DFT results

ZnSiN₂ (R3m) | PBE0 | theoretical smallest direct gap: 2.736 eV
Pd₄AuAgSn₄ (Pm) | vdW-DF-cx | density of states within about 0.2 eV of the Fermi level: 0.337 states/eV per atom
Zn₂AsBr (P2), biaxially strained by -0.8% in the (001) plane | PBE+D3(BJ) | longest distance from As to its first shell of neighbours: 2.529 Å | strain normal to the (001) plane: 0.511 %
PbGe2SnTe5 (P3m1), +1% biaxial strain in the (0001) plane | rev-vdW-DF2 | density of states within about 0.2 eV of the Fermi level: 0.516 states/eV per atom | energy relative to the unstrained cell: 0.969 meV/atom | mean in-plane stress, positive in tension: 0.530 GPa
ScRu₃C (Pm3̄m) | PET-OMat-S (machine-learned potential) (remark: without LO-TO splitting) | highest zone-center phonon: 507 cm⁻¹
CoCrS₂Br₂, two-dimensional (2D) nanosheet, biaxially strained in plane by +0.5% | GGA-PBE (remark: doubtful) | work function: 5.75 eV
RhCuAl (Fmmm) | GGA-PBE | density of states within about 0.2 eV of the Fermi level: 0.608 states/eV per atom
TiZrO₄ (P2₁), cell parameters taken from HfZrO₄ | GGA-PBE (remark: doubtful) | hole mass (harmonic mean over directions): 1.652 m_e
CdSSe4 (Pmn21) | PBEsol+D3 | electron effective mass: 0.52 electron masses
CoNi₃Pt₈ (Pm3̄m) | GGA-PBE | volume: 16.0 Å³ per atom
MgS (P6₃mc) | revTPSS | theoretical smallest direct gap: 3.692 eV
SnMgSe₂ (P4mm) | r2SCAN+rVV10 | theoretical smallest direct gap: 1.028 eV
Ba₂ZrTiO₆ (Fm3̄m), at 2.5 GPa | GGA-PBE | electron effective mass: 0.63 electron masses
YInP₂ (P4/mmm) | r²SCAN | density: 4.949 g/cm³ | mean distance to the nearest neighbour: 2.796 Å | lattice constant a: 3.955 Å | lattice constant c: 5.699 Å | mean distance from the Y site to its 6 nearest neighbours: 2.814 Å
rocksalt RbBr (Fm3̄m), biaxially strained by +3% in the (110) plane | PBE0@PBE | theoretical smallest direct gap: 5.921 eV; vs lab value: unstrained RbBr (rocksalt, Fm-3m): band gap 7.4 eV
Nb₅CN₄ (R3̄m) | LDA | density of states within about 0.2 eV of the Fermi level: 0.421 states/eV per atom
NbMo₃Se₈ (Pmm2), biaxially strained by -2.25% in the (001) plane | GFN1-xTB (tight binding) (remark: doubtful: it relaxed to a cell whose proportions differ from the given one's by over 8%) | density of states within about 0.4 eV of the Fermi level: 0.318 states/eV per atom | energy relative to the unstrained cell: 7.556 meV/atom | mean in-plane stress, positive in tension: -3.062 GPa
HgRuP₂ (R3m) | SevenNet-l3i5 (machine-learned potential) | volume: 20.8 Å³ per atom
RbPbI2Br (P4/mmm), at 1.5 GPa | GW (G0W0 from PBE) | theoretical band gap: 1.82 eV
aragonite-type BaCO₃ | HSE06@PBE | theoretical band gap: 6.42 eV
WMoS₃Se (Cm), biaxially strained by +1.5% in the (100) plane | PBE+D3(BJ) | theoretical smallest direct gap: 1.189 eV
NaAgCl2 (P4/mmm) | WC | formation energy: -1.33 eV per atom
CoPt₂Ni (P3m1) | LDA | density of states within about 0.2 eV of the Fermi level: 1.184 states/eV per atom | mean Fermi velocity: 3.156 10⁵ m/s | spin polarisation near the Fermi level: -64.07 % | largest spin moment on one atom: 1.879 μB
Cd₂PI (P3m1) | rev-vdW-DF2 | volume: 31.9 Å³ per atom